Computed values

| Formula | Space group | Functional | ΔEf [eV per atom] |
|---|---|---|---|
| Pb₃Hg₂S₅ | I4/mmm, tetragonal | PBEsol | -0.3 |
| Ga₂AlB₂As₅ | Imm2, orthorhombic | PBEsol | -0.1 |